DFT results

Within HSE06@PBE, In3GaO6 in R3 (biaxially strained by +2% in the (0001) plane) is found to have a calculated band-gap energy of 2.65 eV.

Within PBE0@PBE, WMo2S4Se2 in P3m1 (+2.25% uniaxial strain along [1-100], other dimensions held) is found to have a calculated band-gap energy of 1.62 eV.

Within HSE06@PBE, Ge2HfSnO6 in P4/mmm is found to have a calculated band-gap energy of 2.83 eV.

Within DFT (LDA), a sheet of ZnBi2Te4 is found to have a calculated band-gap energy of 0.45 eV.

As measured, ZnTe (sphalerite, F-43m) at ambient pressure has a band gap of 2.25 eV (at Γ). ZnTe in F-43m (at 1 GPa) was studied in GW (G₀W₀@PBE), where its calculated band-gap energy equals 1.87 eV.

SiSn in R-3m (+1% biaxial strain in the (11-20) plane) was studied in GW (G₀W₀@PBE), where its calculated band-gap energy equals 0.64 eV.

As measured, SnS2 (P-3m1) has a band gap of 2.1 eV (n-type). Within GW (G₀W₀@PBE), SnS2 (tin disulfide) in I-42d is found to have a calculated band-gap energy of 2.66 eV.

Within HSE06@PBE, HfZrO4 (HZO) in Pmmn is found to have a calculated band-gap energy of 6.22 eV.